Simulation summary

Calculations on Y4AgAl3 intermetallic (Pmm2, orthorhombic) with PET-OMat-S (machine-learned potential) yield a bulk modulus of 58 GPa.
Calculations on AlTi12Si5C6 (P-62m, hexagonal) with PET-OMAD-S (machine-learned potential) yield a bulk modulus of 158 GPa.
With PET-OMat-S (machine-learned potential), we obtain for Au7Pt (I4/mmm) a bulk modulus of 149 GPa.
Calculations on the rubidium palladium hydride Rb2PdH6 (Fm-3m, cubic) with DFT (r2SCAN) yield a bulk modulus of 15 GPa.
Calculations on the vanadium germanide VGe (P2_13, cubic) with PET-OMat-S (machine-learned potential) yield a bulk modulus of 149 GPa.
With DFT (PBEsol), we obtain for Ge2SnSiO8 (Pmmm, orthorhombic) a bulk modulus of 239 GPa.
Calculations on Ti2Co3Cu2 (R3m) with SevenNet-l3i5 (machine-learned potential) yield a bulk modulus of 171 GPa.
Calculations on Ca2CoAu3 intermetallic (C2/m, monoclinic) with DFT (PBEsol) yield a bulk modulus of 95 GPa.
With DFT (PBEsol), we obtain for Ni6CuAgGa4 (I4/mmm) a bulk modulus of 174 GPa.
With PET-OMat-S (machine-learned potential), we obtain for LuMn2Al5 intermetallic (I4/mmm, tetragonal) a bulk modulus of 94 GPa.
Calculations on Al6Ba4O12Se (I-43m, cubic) with DFT (PBEsol) yield a bulk modulus of 85 GPa.
With rVV10, we obtain for the tin niobium platinum selenide SnNbPt2Se8 (P2/m, monoclinic) a bulk modulus of 40 GPa.